Calculated properties

When a pair made of substitutional Te and the F interstitial (Te$_\text{Si}$–F$_\text{i}$) in Si (charge-state-specific ground-state geometry) is calculated with r²SCAN, the lowest of the three principal elastic dipole components, charge +1, Fermi level pinned to the VBM (positive = lattice dilation) is 13.1 eV, the elastic dipole tensor, middle principal component, q = +1, E$_{F}$ at VBM, positive if the defect expands the lattice is 13.1 eV and the largest elastic dipole eigenvalue at charge +1, Fermi energy at the valence-band maximum (positive if the lattice expands) is 14.0 eV.

We ran HSE on a pair made of a native C interstitial and the O interstitial (C$_\text{i}$–O$_\text{i}$) in 4H-SiC (charge-state-specific ground-state geometry) (remark: not checked against measurements) and found that its lowest of the three principal elastic dipole components, charge +2, Fermi level pinned to the VBM (positive = lattice dilation) is 13.2 eV, its elastic dipole tensor, middle principal component, q = +2, E$_{F}$ at VBM, positive if the defect expands the lattice is 15.6 eV and its largest elastic dipole eigenvalue at charge +2, Fermi energy at the valence-band maximum (positive if the lattice expands) is 48.5 eV.

We ran GGA-PBEsol on Y on Ga's site next to a vacancy of Ga in wurtzite GaN in P63mc (in the lowest form on its migration path) (remark: a rival form or path lies close; not checked against measurements) and found that its lowest of the three principal elastic dipole components, charge -3, Fermi level pinned to the VBM (positive = lattice dilation) is -0.4 eV, its elastic dipole tensor, middle principal component, q = -3, E$_{F}$ at VBM, positive if the defect expands the lattice is 17.5 eV and its largest elastic dipole eigenvalue at charge -3, Fermi energy at the valence-band maximum (positive if the lattice expands) is 21.4 eV.

We ran r²SCAN on a missing O atom (V$_\text{O}$) in theta-Al$_{2}$O$_{3}$ (charge-state-specific ground-state geometry) (remark: the supercell may bias an open shell's anisotropy; not checked against measurements) and found that its lowest of the three principal elastic dipole components, charge -1, Fermi level pinned to the VBM (positive = lattice dilation) is -2.9 eV, its elastic dipole tensor, middle principal component, q = -1, E$_{F}$ at VBM, positive if the defect expands the lattice is 1.8 eV and its largest elastic dipole eigenvalue at charge -1, Fermi energy at the valence-band maximum (positive if the lattice expands) is 5.5 eV.

We ran r²SCAN on interstitial N in beta-Si3N4 in P63/m (in its lowest form at each charge) (remark: not checked against measurements) and found that its lowest of the three principal elastic dipole components, charge -1, Fermi level pinned to the VBM (positive = lattice dilation) is 0.3 eV, its elastic dipole tensor, middle principal component, q = -1, E$_{F}$ at VBM, positive if the defect expands the lattice is 13.0 eV and its largest elastic dipole eigenvalue at charge -1, Fermi energy at the valence-band maximum (positive if the lattice expands) is 22.5 eV.

When a pair made of a Ge-on-Zr substitution and the F interstitial (Ge$_\text{Zr}$–F$_\text{i}$) in m-ZrO$_{2}$ (charge-state-specific ground-state geometry) is calculated with HSE (remark: not checked against measurements), the lowest of the three principal elastic dipole components, charge -3, Fermi level pinned to the VBM (positive = lattice dilation) is 10.7 eV, the elastic dipole tensor, middle principal component, q = -3, E$_{F}$ at VBM, positive if the defect expands the lattice is 13.0 eV and the largest elastic dipole eigenvalue at charge -3, Fermi energy at the valence-band maximum (positive if the lattice expands) is 24.3 eV.

When the Mo–vacancy pair (Mo$_\text{Cu}$–V$_\text{Cu}$) in Cu (at the global minimum of its migration energy profile) is calculated with RPBE (remark: a rival form or path lies close; the same calculation in PBEsol missed its lab check), the lowest eigenvalue of the elastic dipole tensor (positive for lattice expansion) is 0.5 eV, the intermediate eigenvalue of the elastic dipole tensor (positive for lattice expansion) is 0.5 eV and the largest principal value of the elastic dipole tensor (positive for lattice expansion) is 1.0 eV.

When a W-on-Al substitution (W$_\text{Al}$) in AlN (charge-state-specific ground-state geometry) is calculated with DD-r2SCAN (remark: not checked against measurements), the lowest of the three principal elastic dipole components, charge +3, Fermi level pinned to the VBM (positive = lattice dilation) is 1.2 eV, the elastic dipole tensor, middle principal component, q = +3, E$_{F}$ at VBM, positive if the defect expands the lattice is 1.2 eV and the largest elastic dipole eigenvalue at charge +3, Fermi energy at the valence-band maximum (positive if the lattice expands) is 23.2 eV.

We ran DD-r2SCAN on a pair made of a C-on-O substitution and the H interstitial (C$_\text{O}$–H$_\text{i}$) in monoclinic Ga$_{2}$O$_{3}$ (charge-state-specific ground-state geometry) (remark: not checked against measurements) and found that its lowest of the three principal elastic dipole components, charge +1, Fermi level pinned to the VBM (positive = lattice dilation) is -0.7 eV, its elastic dipole tensor, middle principal component, q = +1, E$_{F}$ at VBM, positive if the defect expands the lattice is 12.6 eV and its largest elastic dipole eigenvalue at charge +1, Fermi energy at the valence-band maximum (positive if the lattice expands) is 15.5 eV.

We ran HSE on a pair made of a F-on-O substitution and the H interstitial (F$_\text{O}$–H$_\text{i}$) in monoclinic HfZrO$_{4}$ in #7 (ordered alloy, lowest-energy configuration for each charge state) (remark: the pair may not be bound; not checked against measurements) and found that its lowest of the three principal elastic dipole components, charge +2, Fermi level pinned to the VBM (positive = lattice dilation) is -1.6 eV, its elastic dipole tensor, middle principal component, q = +2, E$_{F}$ at VBM, positive if the defect expands the lattice is 5.4 eV and its largest elastic dipole eigenvalue at charge +2, Fermi energy at the valence-band maximum (positive if the lattice expands) is 8.1 eV.

When a missing As atom (V$_\text{As}$) in cubic BAs in #216 (charge-state-specific ground-state geometry) is calculated with r²SCAN (remark: the same atoms are lower as another defect; not checked against measurements), the algebraically smallest eigenvalue of P$_{ij}$, the elastic dipole tensor, in the 0 charge state (positive if the crystal expands) is -4.4 eV, the median of the three elastic dipole tensor eigenvalues for the defect with charge 0 (positive when the crystal tends to expand) is -3.0 eV and the P$_{1}$ in the 0 charge state (elastic dipole principal values ordered P$_{1}$ ≥ P$_{2}$ ≥ P$_{3}$, positive for dilatation of the crystal) is 2.2 eV.

When a Ru-on-Ta substitution (Ru$_\text{Ta}$) in theta-TaN in #187 is calculated with r²SCAN (remark: not checked against measurements), the lowest eigenvalue of the elastic dipole tensor (positive for lattice expansion) is -6.8 eV, the intermediate eigenvalue of the elastic dipole tensor (positive for lattice expansion) is -2.1 eV and the largest principal value of the elastic dipole tensor (positive for lattice expansion) is 5.4 eV.

When a missing O atom (V$_\text{O}$) in zircon (ZrSiO$_{4}$) (charge-state-specific ground-state geometry) is calculated with DD-r2SCAN (remark: not checked against measurements), the lowest of the three principal elastic dipole components, charge +2, Fermi level pinned to the VBM (positive = lattice dilation) is -4.8 eV, the elastic dipole tensor, middle principal component, q = +2, E$_{F}$ at VBM, positive if the defect expands the lattice is 1.8 eV and the largest elastic dipole eigenvalue at charge +2, Fermi energy at the valence-band maximum (positive if the lattice expands) is 12.8 eV.

When a pair made of a N-on-O substitution and the H interstitial (N$_\text{O}$–H$_\text{i}$) in baddeleyite-type HfO$_{2}$ (charge-state-specific ground-state geometry) is calculated with r²SCAN (remark: not checked against measurements), the lowest of the three principal elastic dipole components, charge +2, Fermi level pinned to the VBM (positive = lattice dilation) is -0.3 eV, the elastic dipole tensor, middle principal component, q = +2, E$_{F}$ at VBM, positive if the defect expands the lattice is 5.5 eV and the largest elastic dipole eigenvalue at charge +2, Fermi energy at the valence-band maximum (positive if the lattice expands) is 9.6 eV.

We ran r²SCAN on the H interstitial (H$_\text{i}$) in zincblende SiGe (ordered alloy, lowest-energy configuration for each charge state) (remark: not checked against measurements) and found that its lowest of the three principal elastic dipole components, charge -1, Fermi level pinned to the VBM (positive = lattice dilation) is -0.5 eV, its elastic dipole tensor, middle principal component, q = -1, E$_{F}$ at VBM, positive if the defect expands the lattice is 1.6 eV and its largest elastic dipole eigenvalue at charge -1, Fermi energy at the valence-band maximum (positive if the lattice expands) is 1.6 eV.

When a pair made of a Mg-on-Zn substitution and a native O interstitial (Mg$_\text{Zn}$–O$_\text{i}$) in monoclinic InGaZnO$_{4}$ in #10 (ordered cations, ground-state configuration in each charge state) is calculated with r²SCAN (remark: the supercell may bias an open shell's anisotropy; not checked against measurements), the lowest of the three principal elastic dipole components, charge +1, Fermi level pinned to the VBM (positive = lattice dilation) is 8.2 eV, the elastic dipole tensor, middle principal component, q = +1, E$_{F}$ at VBM, positive if the defect expands the lattice is 9.9 eV and the largest elastic dipole eigenvalue at charge +1, Fermi energy at the valence-band maximum (positive if the lattice expands) is 13.9 eV.

We ran r²SCAN on substitutional Rh (Rh$_\text{C}$) in cubic C in #227 (charge-state-specific ground-state geometry) (remark: the spin is unsure) and found that its lowest of the three principal elastic dipole components, charge -1, Fermi level pinned to the VBM (positive = lattice dilation) is 25.7 eV, its elastic dipole tensor, middle principal component, q = -1, E$_{F}$ at VBM, positive if the defect expands the lattice is 26.9 eV and its largest elastic dipole eigenvalue at charge -1, Fermi energy at the valence-band maximum (positive if the lattice expands) is 57.9 eV.

We ran DD-r2SCAN on a pair made of the O interstitial and the O interstitial (O$_\text{i}$–O$_\text{i}$) in Ge (charge-state-specific ground-state geometry) and found that its algebraically smallest eigenvalue of P$_{ij}$, the elastic dipole tensor, in the 0 charge state (positive if the crystal expands) is 5.3 eV, its median of the three elastic dipole tensor eigenvalues for the defect with charge 0 (positive when the crystal tends to expand) is 10.0 eV and its P$_{1}$ in the 0 charge state (elastic dipole principal values ordered P$_{1}$ ≥ P$_{2}$ ≥ P$_{3}$, positive for dilatation of the crystal) is 15.1 eV.

We ran DD-r2SCAN on N on O's site in rutile GeO2 in P42/mnm (in its lowest form at each charge) (remark: not checked against measurements) and found that its lowest of the three principal elastic dipole components, charge -1, Fermi level pinned to the VBM (positive = lattice dilation) is 2.8 eV, its elastic dipole tensor, middle principal component, q = -1, E$_{F}$ at VBM, positive if the defect expands the lattice is 5.2 eV and its largest elastic dipole eigenvalue at charge -1, Fermi energy at the valence-band maximum (positive if the lattice expands) is 6.8 eV.

When a Co-on-La substitution (Co$_\text{La}$) in hexagonal La$_{2}$O$_{3}$ (charge-state-specific ground-state geometry) is calculated with DD-r2SCAN (remark: the supercell may bias an open shell's anisotropy; not checked against measurements), the lowest of the three principal elastic dipole components, charge -2, Fermi level pinned to the VBM (positive = lattice dilation) is 1.0 eV, the elastic dipole tensor, middle principal component, q = -2, E$_{F}$ at VBM, positive if the defect expands the lattice is 5.9 eV and the largest elastic dipole eigenvalue at charge -2, Fermi energy at the valence-band maximum (positive if the lattice expands) is 6.5 eV.

When F on O's site next to a vacancy of Mg in MgO in Fm-3m (in its lowest form at each charge) is calculated with DD-r2SCAN (remark: not checked against measurements), the lowest of the three principal elastic dipole components, charge -1, Fermi level pinned to the VBM (positive = lattice dilation) is 1.2 eV, the elastic dipole tensor, middle principal component, q = -1, E$_{F}$ at VBM, positive if the defect expands the lattice is 3.4 eV and the largest elastic dipole eigenvalue at charge -1, Fermi energy at the valence-band maximum (positive if the lattice expands) is 3.4 eV.

When F on O's site next to Si on In's site in bixbyite In2O3 in Ia-3 (in its lowest form at each charge) is calculated with DD-r2SCAN (remark: not checked against measurements), the lowest of the three principal elastic dipole components, charge +2, Fermi level pinned to the VBM (positive = lattice dilation) is -11.1 eV, the elastic dipole tensor, middle principal component, q = +2, E$_{F}$ at VBM, positive if the defect expands the lattice is -7.6 eV and the largest elastic dipole eigenvalue at charge +2, Fermi energy at the valence-band maximum (positive if the lattice expands) is -3.8 eV.